According to r²SCAN+rVV10, the SrZrO3(100) (Pm-3m)/MgF2(100) (P42/mnm) interface, lattice match 2 has a work of interfacial separation of 0.949 J m-2, a d_min (film–substrate) of 1.98 Å and an interfacial dipole shift of -2.03 eV.
At the r²SCAN+rVV10 level, the GeO2(100) (P42/mnm)/LiF(100) (Fm-3m) interface, lattice match 2 shows a work of interfacial separation of 0.390 J m-2, a d_min (film–substrate) of 2.08 Å and an interfacial dipole shift of 0.144 eV.
According to r²SCAN+rVV10, the BeO(10-10) (P63mc)/TlInSe2(110) (I4/mcm) interface has a work of interfacial separation of 0.257 J m-2, a d_min (film–substrate) of 2.97 Å and an interfacial dipole shift of 0.154 eV.
At the r²SCAN+rVV10 level, the Al(100) (Fm-3m)/CaTa4O11(10-12) (P6322) interface (remark: this method failed a lab check: work of separation) shows a work of interfacial separation of 1.25 J m-2.
At the r²SCAN+rVV10 level, the Al(111) (Fm-3m)/K(111) (Im-3m) interface shows a work of interfacial separation of 0.728 J m-2, a d_min (film–substrate) of 3.29 Å and a work function of Al minus that of K of 1.90 eV.
According to r²SCAN+rVV10, NiAl(110) on Ta-ended Ta2AlC(0001) (211 MAX structure) has a work of separation (WoS) of 4.48 J m-2, a work of adhesion (capped at twice the metal surface energy) of 4.00 J m-2, a contact angle (CA) of 0 ° and an interfacial separation of 2.19 Å.
At the r²SCAN+rVV10 level, the CaI2(0001) (P-3m1)/BaAgP(0001) (P63/mmc) interface shows a work of interfacial separation of 0.327 J m-2, a d_min (film–substrate) of 3.73 Å and an interfacial dipole shift of 1.26 eV.
At the r²SCAN+rVV10 level, the PtCoO2(11-20) (R-3m)/BeO(11-20) (P63mc) interface (remark: this method failed a lab check: work of separation) shows a work of interfacial separation of 0.811 J m-2.
According to r²SCAN+rVV10, the NdGa2(0001) (P6/mmm)/Sr2GeSe4(010) (Ama2) interface, lattice match 2 (remark: this method failed a lab check: work of separation) has a work of interfacial separation of 0.633 J m-2.
At the r²SCAN+rVV10 level, a bilayer of Nb2Se (remark: this method failed a lab check: work of separation) shows an interlayer separation energy of 0.541 J m-2.
At the r²SCAN+rVV10 level, the La2O3(0001) (P-3m1)/WSe2(0001) (P63/mmc) interface shows a work of interfacial separation of 0.350 J m-2, a d_min (film–substrate) of 3.13 Å and an interfacial dipole shift of 0.0143 eV.
At the r²SCAN+rVV10 level, the Pd2Si(0001) (P-62m)/TlAsS2(10-1) (P21/c) interface (remark: this method failed a lab check: work of separation) shows a work of interfacial separation of 0.924 J m-2.
At the r²SCAN+rVV10 level, Cmcm TaB(010) on Im-3m W(100), fit 4 shows a work of interfacial separation of 5.75 J m-2, a d_min (film–substrate) of 2.15 Å and a work function of TaB minus that of W of 0.520 eV.
According to r²SCAN+rVV10, P42/mnm RuO2(101) on C2/m Al2O3(100) (remark: this method failed a lab check: work of separation) has a work of interfacial separation of 1.11 J m-2.
According to r²SCAN+rVV10, the CuAl(001) (C2/m)/NaYS2(10-14) (R-3m) interface (remark: this method failed a lab check: work of separation) has a work of interfacial separation of 0.985 J m-2.
According to r²SCAN+rVV10, the CoAl(110)/YF3(010) interface (remark: this method failed a lab check: a work of adhesion's change between two substrates) has a work of separation (WoS) of 0.320 J m-2, a work of adhesion (capped at twice the metal surface energy) of 0.323 J m-2 and a contact angle (CA) of 152 °.